Calculated properties

Au3IrSr2Ge4 (P-4m2, No. 115) by r2SCAN => imaginary part of the dielectric constant due to interband transitions at 3 eV 8.0, imaginary part of the dielectric constant due to interband transitions at 5 eV 7.3
Zn2Cu4TiMg (P4/mmm, No. 123) by r2SCAN => 450 nm reflectance 52 %, 550 nm reflectance 46 %, 633 nm reflectance 50 %, 650 nm reflectance 51 %
C16H16Au2Cl4CuN10 (C2/m) by r²SCAN+rVV10 => V/N 13.1 Å^3/atom
Rb2K5O2I3 (I4/mmm) by r²SCAN + spin-orbit coupling => VB spin splitting 0.00 meV, VB spin-splitting coefficient α 0.00 eV Å, conduction-electron spin splitting 0.00 meV, conduction band spin splitting parameter αc 0.00 eV Å
Ru4CaB4 (P4_2/n, No. 86) by r2SCAN => elastic stiffness C16 2.6 GPa
PtY2Si (P2_1/m, No. 11) by r2SCAN => shortest Pt–Si bond length 2.67 Å, shortest Y–Pt bond length 2.92 Å
Ta2Ti3C4 (C2/m, No. 12) by r2SCAN => elastic stiffness C44 161 GPa, elastic stiffness C55 139 GPa, elastic stiffness C66 152 GPa, elastic stiffness C15 34.1 GPa, elastic stiffness C25 -9.2 GPa, elastic stiffness C35 38.2 GPa
BiInSn2Se5 (Cmc21) by r²SCAN+rVV10 => 5s-projected electron count per Sn site in the occupied bands 1.9, normalized first moment of the occupied Sn 5s projected density of states about the VBM -5.63 eV, 5p-projected electron count per Sn site in the occupied bands 1.7, 4p-projected electron count per Se site in the occupied bands 4.5, normalized first moment of the occupied Se 4p projected density of states about the VBM -2.48 eV
C32H26CrN6S8 (P-1, No. 2) by r²SCAN+rVV10 => E_form -0.01 eV per atom
Au5LaS4 (P-1, No. 2) by r2SCAN => mean atoms-in-molecules (AIM) charge on La 1.98 e, mean atoms-in-molecules (AIM) charge on Au 0.13 e, mean atoms-in-molecules (AIM) charge on S -0.66 e
CaTiP2O8 (C2/c, No. 15) by r²SCAN + spin-orbit coupling => Eg (r2SCAN+SOC) 3.07 eV
AlGa2Sr2 (C2/m, No. 12) by r2SCAN => imaginary part of the dielectric constant due to interband transitions at 3 eV 13, imaginary part of the dielectric constant due to interband transitions at 5 eV 4.4
AsOF (Cc, No. 9) by r²SCAN+rVV10 shifted to the HSE06 gap => n(0) 1.75, high-frequency dielectric constant ε∞ 3.05, n at 589 nm 1.78, Δn(λ → ∞) 0.108, birefringence at a wavelength of 589 nm 0.116, reciprocal dispersive power 36
AlFe3Ti2 (P6_3/mmc, No. 194) by r2SCAN => titanium 3d density of states at the Fermi energy per eV per titanium atom 0.52, iron 3d density of states at the Fermi energy per eV per iron atom 0.32, aluminum 3p density of states at the Fermi energy per eV per aluminum atom 0.33
Na3Pr(BO3)2 (P21/c) by r2SCAN (remark: 4f levels left out) => band-gap shift per unit pressure 83.7 meV/GPa, computed dE_g/d ln V -5.36 eV, computed volume deformation potential of the minimum direct band gap -5.36 eV, B 64.1 GPa
AlGa2Pd4Sc (R-3m, No. 166) by r2SCAN (remark: metallic, and in good metals electrons carry most of the heat) => B/G ratio 3.80, longitudinal elastic wave velocity (vl) 4.75 km/s, shear sound velocity 2.10 km/s, mean sound velocity vm 2.37 km/s, Debye temperature 285 K, minimal lattice thermal conductivity (k_min) 0.81 W/m-K
AgK2RbBr5 (Cmc2_1, No. 36) by r²SCAN+rVV10 => V/N 32.9 Å^3/atom
PdSrRaO2F2 (I4mm, No. 107) by HSE06 => computed minimum vertical gap between the valence and conduction bands 1.91 eV, computed band gap in the presence of spin-orbit coupling 0.71 eV, computed Eg^dir (with SOC) 1.93 eV
C10H8CoN6O4S2 (P-1, No. 2) by HSE06 => computed band gap Eg 1.91 eV
TaTlSe3 (Pnma, No. 62) by r²SCAN+rVV10 shifted to the HSE06 gap => refractive index at 589 nm for light polarized along a 3.64, nb(589 nm) 2.84, RI at 589 nm (along c) 4.03
Al3CuNi2Y3 (P-62m, No. 189) by r2SCAN => elastic stiffness C11 141 GPa, elastic stiffness C12 58.9 GPa, elastic stiffness C13 83.0 GPa, elastic stiffness C33 130 GPa, elastic stiffness C44 64.1 GPa
Sc2PS (R-3m) by r2SCAN => scandium 3d density of states at the Fermi energy per eV per scandium atom 0.62, phosphorus 3p density of states at the Fermi energy per eV per phosphorus atom 0.062, sulfur 3p density of states at the Fermi energy per eV per sulfur atom 0.067
LiNa2As2 (C2/m, No. 12) by r2SCAN => unscreened plasma energy of the conduction electrons 2.93 eV, lowest of the three principal unscreened plasma energies 2.05 eV, energy of the lowest plasmon mode 1.71 eV, above-plasmon transparency window width 0.41 eV, solar absorptance αs (opaque) 67 %, VLT (10 nm film) 66 %
ThKP3O10 (P2_12_12_1, No. 19) by r2SCAN => E_form -2.83 eV per atom